Simulation summary

(01-12) surface of α-AlF₃ at its hexacoordinate site, ligand transfer F* + SiCl3(CH3) → Cl* + SiFCl2(CH3), which hands Cl to a top Al atom (originally bonded to 6 F), 1.92 nm² cell
functional: RPBE//r2SCAN+rVV10
remark: not checked against measurements
adsorption energy of the unreacted molecule (negative = exothermic): 0.24 eV
overall reaction energy, separated reactants to separated products: -0.03 eV
reaction energy to the adsorbed products, referenced to the separated reactants, excluding desorption: -0.16 eV
energy of the desorbed gaseous product relative to its adsorbed state: 0.13 eV

amorphous phase of In-Ga-Zn-O with 1:3:6 cation stoichiometry, Zn atom (bonded to 4 O; 3.86 Å from the defect) at an O vacancy (charge +2; the missing O was bonded to 4 Zn; nearest metals Zn at 2.2 Å, Zn at 2.3 Å, Zn at 2.5 Å, Zn at 2.6 Å and Zn at 2.7 Å)
functional: DFT-r2SCAN
remark: not checked against measurements; a learned potential made the glass; without the cell's charged background, about 0.2 eV higher per unit of positive charge; with the core hole its sign may differ
initial-state Zn 1s core-level shift (CLS) from the mean Zn binding energy in the defect-free film: -0.01 eV
initial-state Zn 1s core-level binding energy shift relative to the same atom in the defect-free structure: 0.26 eV

β-Si3N4(0001) with 6.0 NH2 and 6.0 NH per nm², etch step (*N)2(*NH)Si(NH2) + HF(g) + HF(g) → (*N)2(*NH)SiF + HF(g) + NH3(g) (HF replacing NH2, with a second HF as the proton's relay), 1.50 nm² cell
functional: r2SCAN+rVV10
remark: the saddle covers only a later part of the step
zero-point correction to the activation barrier (from an intermediate): 0.03 eV
zero-point energy correction to the transition-state energy, relative to the separated reactants: 0.23 eV

regular Zn-O bonding site near the all-amorphous interface of HfO₂ on InGaZnO₄, 0.4 Å into the amorphous HfO2 from interface 1, total charge 0, reaction: Zn-O + H2 → Zn-H + H-O
functional: DFT-HSE06
remark: one path at one site in one model; the reactants have a lower arrangement; not checked against measurements
energy of the reaction-path starting point relative to the neutral site and H₂ at infinite separation: 1.50 eV

gaseous NbI4
functional: PBE0-D3(BJ)
static dipole moment: 0.00 D
highest occupied molecular orbital energy: -6.05 eV
computed HOMO–LUMO separation: 2.16 eV
zero-point correction: 7.1 kJ/mol
S°(298 K): 435 J/(mol K)

antipolar orthorhombic ZrO₂ (space group Pbca) in which tantalum substitutes for 3.12% of the cations and nitrogen for 1.56% of the anions, stress-free, one quasi-random Zr31TaO63N cell
functional: r2SCAN+rVV10
remark: not checked against measurements
minimum pseudocubic lattice parameter: 5.028 Å
intermediate axis length of the pseudocubic unit cell: 5.082 Å
pseudocubic long-axis length: 5.255 Å

CH₂C(O)CHCHCH/Mo(110) adsorption system
functional: rev-vdW-DF2
net charge of the adsorbed species by Bader analysis: -1.79 e
ΔΦ upon adsorption (1 adsorbate per 1.12 nm²): -0.53 eV
harmonic ν_max of the adsorbate: 3070 cm⁻¹

fluorinated m-HfO₂(-111) with 18.3 F/nm², reaction Hf* + 4 F* + Zn(C2H5)2(g) → Hf vacancy + HfF3(C2H5)(g) + ZnF(C2H5)(g) at a top Hf atom (originally bonded to already come out onto the surface, 6.3 Å from its site, and has 6 F), in a rebuilt form of the surface, 1.31 nm² cell
functional: r2SCAN+rVV10
remark: this method missed its lab check on which materials etch; the surface has many rebuilt forms, and lower ones may exist; the surface is metastable, as it has a lower form
energy of the overall reaction per atom removed: 3.88 eV

hexagonal La2O3 (P-3m1), interstitial H, charge +1, Cs symmetry
functional: DFT-r2SCAN
remark: the structure may be metastable in r2SCAN
length of the defect's H-O bond: 0.972 Å
H...O separation between the hydrogen of the defect and the closest acceptor it points towards: 2 Å
total spin moment m_spin: 0 μ_B

GaN:Zn (P6₃mc) with [Zn] = 9.2×10²⁰ cm⁻³ (2.08% of Ga sites), periodic array of neutral dopants, at the undoped r2SCAN lattice, no spin-orbit coupling
functional: LAK on r2SCAN geometries
remark: not checked against measurements
dopant-induced energy shift of the lowest-lying state split from the valence-band edge: -0.349 eV
share of the valence-band-edge spectral weight in the lowest split level: 11 %
doping shift ΔEv of the second-lowest-energy component of the split VB edge: 0.116 eV
spectral weight w of the second-lowest-lying state split from the VB edge: 87 %

reaction AlF₂(NH₂)(g) + e⁻ → AlF₂⁻(g) + NH₂(g)
functional: CCSD(T)//ωB97X-D3(BJ)
remark: not checked against measurements
thermodynamic energy threshold E_thr at 0 K: 2.63 eV

amorphous indium gallium oxide with an atomic In:Ga ratio of 1:2, O atom (bonded to 4 Ga; 2.42 Å from the defect) at interstitial H (charge -1; as H on metal; nearest metals Ga at 1.5 Å, Ga at 2.1 Å, In at 2.8 Å, Ga at 2.8 Å and In at 2.9 Å)
functional: LAK on r2SCAN geometries
remark: such values missed their lab check; a learned potential made the glass; usually not the lowest form at this charge
¹⁷O NMR quadrupolar coupling parameter C_Q: 1.88 MHz